Computed values

r²SCAN+rVV10 with HSE06 band edges run on film of MgSb2O6 (100) on LaOF (001) finished: valence band step from the substrate to the film = -0.336 eV, conduction band step from the substrate to the film = -3.46 eV
r²SCAN+rVV10 run on Ac (111) deposited on InSe (0001) (P63/mmc) (remark: this method failed a lab check: work of separation) finished: work of separation (WoS) = 1.75 J/m^2
r²SCAN+rVV10 run on I4/mmm Na2HgO2(001) on C2/c Y2MoO6(110) finished: work of separation (WoS) = 0.210 J/m^2, shortest interfacial contact distance = 2.46 angstrom, interface dipole potential = -2.18 eV
r²SCAN+rVV10 run on PtSn (10-10) deposited on CaZrO3 (010), lattice match 2 (remark: this method failed a lab check: work of separation) finished: work of separation (WoS) = 0.944 J/m^2
r²SCAN+rVV10 run on R-3m SrSn2As2(0001) on P-31c Ti6O(0001) finished: work of separation (WoS) = 2.84 J/m^2, shortest interfacial contact distance = 2.47 angstrom, work function difference (film minus the substrate) = -0.688 eV
r²SCAN+rVV10 with HSE06 band edges run on film of cubic CdS (100) on SrTiN2 (001) finished: valence band step from the substrate to the film = -1.33 eV, conduction band step from the substrate to the film = -1.14 eV
r²SCAN+rVV10 run on Pd2Si (0001) deposited on GdInO3 (11-20) finished: shortest interfacial contact distance = 1.68 angstrom, interface dipole potential = 0.904 eV
r²SCAN+rVV10 run on GaPO4 (10-12) deposited on Ca4Sb2O (001) finished: work of separation (WoS) = 1.50 J/m^2, shortest interfacial contact distance = 2.09 angstrom, interface dipole potential = 1.81 eV
r²SCAN+rVV10 with HSE06 band edges run on film of 6H SiC (0001)A on BP (111)B finished: valence band step from the substrate to the film = -1.11 eV, conduction band step from the substrate to the film = -0.141 eV
r²SCAN+rVV10 run on Ni2Si (001) deposited on SiC (110) (F-43m) (remark: this method failed a lab check: work of separation) finished: work of separation (WoS) = 3.25 J/m^2
r²SCAN+rVV10 run on In (101)–ZrO2-terminated cubic perovskite-type BaZrO3 (001) interface finished: interfacial separation = 2.68 angstrom
r²SCAN+rVV10 run on Sn (101) deposited on Ta2Se3 (10-1), lattice match 2 finished: work of separation (WoS) = 0.588 J/m^2, shortest interfacial contact distance = 2.88 angstrom, work function difference (film minus the substrate) = -0.177 eV
r²SCAN+rVV10 run on P63/mmc Co(0001) on Pnma SrZnO2(001) (remark: this method failed a lab check: work of separation) finished: work of separation (WoS) = 1.63 J/m^2
r²SCAN+rVV10 run on C2/m Ga2O3(100) on I4/mcm Ba3TiS5(001) finished: work of separation (WoS) = 0.728 J/m^2, shortest interfacial contact distance = 2.26 angstrom, interface dipole potential = 1.07 eV
HSE06 run on La2ZrO5 (lanthanum zirconium oxide) (space group No. 62) finished: calculated band-gap energy = 5.2 eV
r²SCAN+rVV10 run on Ir (100) deposited on ScS (100) finished: work of separation (WoS) = 3.61 J/m^2, shortest interfacial contact distance = 2.88 angstrom, work function difference (film minus the substrate) = 3.03 eV